First-principles data

Calculations on TaFeIr<sub>2</sub> [I-4m2, tetragonal] with MACE-MPA-0 (machine-learned potential) (remark: not the ground state) yield a lowest optical phonon at the zone centre (negative if imaginary) of 95.75 cm⁻¹. Calculations on YScCu2 [P4/mmm] with r2SCAN yield a formation energy of -0.25 eV/atom. With HSE06, we obtain for ScSnO<sub>2</sub> [C2/m, monoclinic] a volume of 14.8 Å³/atom. Calculations on SrZrN<sub>2</sub> [R-3m, rhombohedral] with rev-vdW-DF2 (remark: doubtful: it includes the strain energy of another functional's geometry) yield a formation energy of -1.56 eV/atom. With r2SCAN+D3(BJ)-ATM, we obtain for TaPtSe<sub>3</sub>Te [Cm, monoclinic] a formation energy of -0.53 eV/atom. Calculations on MgSe [P42/mnm] with r2SCAN yield a static dielectric constant of 6.5. With PBEsol, we obtain for ordered BaHf<sub>0.75</sub>Ti<sub>0.25</sub>O<sub>3</sub> [Amm2, orthorhombic] an elastic Debye temperature of 487.2 K. With OFR2, we obtain for CaNiPb [P4/nmm, tetragonal] a calculated band gap of 0.00 eV. With HSE12+SOC, we obtain for Y2NBi [P4/nmm] a volume of 23.2 Å³/atom. With r2SCAN, we obtain for ordered PtSi<sub>0.75</sub>Ge<sub>0.25</sub> [Pm, monoclinic] (uniaxially strained by -3% along [001]) a density of states within about 0.2 eV of the Fermi level of 0.223 states/eV per atom, an energy relative to the unstrained cell of 8.531 meV/atom and a uniaxial stress, positive in tension of -5.816 GPa. With SevenNet-0 (machine-learned potential), we obtain for MgLaSn [I4/mmm, tetragonal] an elastic constant C44 of 13.16 GPa, a Poisson's ratio (Hill average) of 0.346, a longitudinal speed of sound in a polycrystal of 3.607 km/s, a transverse speed of sound in a polycrystal of 1.751 km/s and an elastic Debye temperature of 190.5 K. With PBEsol, we obtain for Al<sub>4</sub>NP<sub>2</sub>As [Pmm2, orthorhombic] a formation energy of -0.57 eV/atom. Calculations on Pb<sub>3</sub>CdTe<sub>4</sub> [Pmmm, orthorhombic] with PBEsol (remark: without LO-TO splitting) yield a highest zone-center phonon frequency of 115 cm-1. Calculations on zirconium trisulfide [P2<sub>1</sub>/m, monoclinic] (uniaxially strained by +3% along [010]) with r2SCAN+D3(BJ) yield a volume of 21.1 Å³/atom. Calculations on CaAuAs [P-6m2] with r2SCAN+D3(BJ)-ATM+SOC yield a density of states within about 0.2 eV of the Fermi level of 0.245 states/eV per atom and a mean Fermi velocity of 4.457 10⁵ m/s. Calculations on SrPbP [P4/nmm, tetragonal] with PBEsol yield a density of states within about 0.2 eV of the Fermi level of 0.262 states/eV per atom. Calculations on K<sub>2</sub>AcSbSe<sub>4</sub> [P2/m, monoclinic] with HSE06 yield a calculated band gap of 1.80 eV. Calculations on KGeO<sub>2</sub>H [Cmcm, orthorhombic] with SevenNet-0 (machine-learned potential) yield a volume of 24.6 Å³/atom. With GAM, we obtain for ordered K<sub>0.5</sub>Na<sub>0.5</sub>Mg<sub>0.25</sub>Zn<sub>0.75</sub>P [Fmm2, orthorhombic] a lowest optical phonon at the zone centre (negative if imaginary) of 69.54 cm⁻¹. Calculations on Cs2Sr2SbAs [P4mm] with PET-OMAD-S (machine-learned potential) yield a volume of 42.9 Å³/atom. With HSEsol, we obtain for KIF2 [P63/mmc] (-1.5% biaxial strain in the (10-10) plane) a lowest optical phonon at the zone centre (negative if imaginary) of -31.94 cm⁻¹. Calculations on Y<sub>3</sub>Co<sub>2</sub>Ga [P4/mmm, tetragonal] with LDA yield a net magnetic moment of 0.07 μB/atom. With PET-MAD-S 1.6 (machine-learned potential), we obtain for TiGe [P4/mmm, tetragonal] a volume of 15.6 Å³/atom. With HSEsol, we obtain for VRuAgZn [F-43m, cubic] a net magnetic moment of 0.48 μB/atom.